Computed values

PBEsol on rescaled r2SCAN geometries predicts that the Cu-P complex formed by replacing two Mo atoms with one Cu and one P in molybdenum (Mo) in Im-3m (108-site supercell, 2.64 Å apart, on lattice sites 2.73 Å apart, sharing 3 host neighbours) (remark: the same calculation in r2SCAN missed its lab check on indium's pairs in Cu and Ag; may not be converged with the k-mesh) has a binding energy (positive if they attract) of -0.059 eV.
RPBE on rescaled r2SCAN geometries gives the fluorine-oxygen complex with each atom occupying its own iridium vacancy in an off-centre position in iridium (Ir) in Fm-3m (108-site supercell, 2.69 Å apart, on lattice sites 3.85 Å apart, sharing 2 host neighbours, F beside 3 Ir, O beside 3 Ir) (remark: the same calculation in r2SCAN missed its lab check on indium's pairs in Cu and Ag; may include binding to the vacancies beside the guests; the interaction reaches far, so further shells and periodic images may matter) a binding energy (positive if they attract) of 0.187 eV.
PBEsol on rescaled r2SCAN geometries predicts that the Ti_Ru + O_i defect complex in ruthenium (Ru) in P6_3/mmc (96-site supercell) (remark: not checked against measurements) has a binding energy (of the most stable configuration found, positive if they attract) of 1.050 eV.
r2SCAN+rVV10 gives one cesium atom on an unsupported 1T-phase ZrS2 monolayer with one sulfur vacancy on the upper side (remark: this method missed its lab check; a site away from the opening is lower) a binding energy (at its deepest site, against the free atom, positive if bound) of 3.01 eV, an energy relative to bulk Cs (at its deepest site) of -2.23 eV and an energy relative to an adatom on the pristine sheet (at its deepest site) of 0.20 eV.